First-principles data

Within r²SCAN, Ti2Nb3Ni5 [P4/mmm] is found to have an elastic constant C33 of 270.0 GPa, an elastic constant C44 of 78.19 GPa, a Poisson's ratio (Hill average) of 0.374, a longitudinal speed of sound in a polycrystal of 5.702 km/s, a transverse speed of sound in a polycrystal of 2.555 km/s and an elastic Debye temperature of 357.6 K. Within GGA-PBEsol, tetragonal Lu₄CGa₂ [#139] is found to have an elastic constant C33 of 125.9 GPa, an elastic constant C44 of 6.73 GPa and a Poisson's ratio (Hill average) of 0.351. 211 MAX phase Zr₂AlC was studied in GGA-PBEsol, where its elastic constant C33 equals 235.9 GPa, its elastic constant C44 equals 93.79 GPa, its Poisson's ratio (Hill average) equals 0.205, its longitudinal speed of sound in a polycrystal equals 6.947 km/s, its transverse speed of sound in a polycrystal equals 4.231 km/s and its elastic Debye temperature equals 541.1 K. Within HSE, rhombohedral Ti₂Au₂C [#166] is found to have an elastic constant C33 of 264.7 GPa, an elastic constant C44 of 60.78 GPa, a Poisson's ratio (Hill average) of 0.305, a longitudinal speed of sound in a polycrystal of 4.682 km/s, a transverse speed of sound in a polycrystal of 2.482 km/s and an elastic Debye temperature of 337.9 K. hexagonal SrPdAl [#189] was studied in r²SCAN, where its elastic constant C33 equals 115.0 GPa, its elastic constant C44 equals 36.19 GPa, its Poisson's ratio (Hill average) equals 0.361, its longitudinal speed of sound in a polycrystal equals 3.999 km/s, its transverse speed of sound in a polycrystal equals 1.866 km/s and its elastic Debye temperature equals 221.8 K. rhombohedral La₂SnCl₂ [#166] was studied in optPBE-vdW, where its elastic constant C33 equals 21.49 GPa, its elastic constant C44 equals 8.36 GPa and its Poisson's ratio (Hill average) equals 0.273. Within GGA-PBEsol, hexagonal Ti₄InN₂S [#187] is found to have an elastic constant C33 of 308.9 GPa, an elastic constant C44 of 121.7 GPa, a Poisson's ratio (Hill average) of 0.230, a longitudinal speed of sound in a polycrystal of 7.366 km/s, a transverse speed of sound in a polycrystal of 4.364 km/s and an elastic Debye temperature of 613.5 K. tetragonal SnGeO₄ [#119] was studied in HSE, where its elastic constant C33 equals 260.2 GPa, its elastic constant C44 equals 66.22 GPa, its Poisson's ratio (Hill average) equals 0.327, its longitudinal speed of sound in a polycrystal equals 6.874 km/s, its transverse speed of sound in a polycrystal equals 3.486 km/s and its elastic Debye temperature equals 509.1 K. rhombohedral Ag₂NiAl₄ [#166] was studied in r²SCAN, where its elastic constant C33 equals 202.2 GPa, its elastic constant C44 equals 37.20 GPa, its Poisson's ratio (Hill average) equals 0.350, its longitudinal speed of sound in a polycrystal equals 5.373 km/s, its transverse speed of sound in a polycrystal equals 2.584 km/s and its elastic Debye temperature equals 344.6 K. Cd4STe3 [P3m1] was studied in r²SCAN, where its elastic constant C33 equals 74.06 GPa, its elastic constant C44 equals 11.88 GPa, its Poisson's ratio (Hill average) equals 0.355, its longitudinal speed of sound in a polycrystal equals 3.366 km/s, its transverse speed of sound in a polycrystal equals 1.595 km/s and its elastic Debye temperature equals 167.1 K. tetragonal Cs₃TeO₄F [#140] was studied in GGA-PBEsol, where its elastic constant C33 equals 39.38 GPa, its elastic constant C44 equals 16.13 GPa, its Poisson's ratio (Hill average) equals 0.275, its longitudinal speed of sound in a polycrystal equals 2.849 km/s, its transverse speed of sound in a polycrystal equals 1.588 km/s and its elastic Debye temperature equals 184.9 K. Within GGA-PBEsol, tetragonal calcium zirconate [#127] is found to have an elastic constant C33 of 408.2 GPa, an elastic constant C44 of 89.16 GPa, a median energy of the optical transitions of 7.534 eV, a Poisson's ratio (Hill average) of 0.254, a longitudinal speed of sound in a polycrystal of 7.893 km/s and a transverse speed of sound in a polycrystal of 4.532 km/s.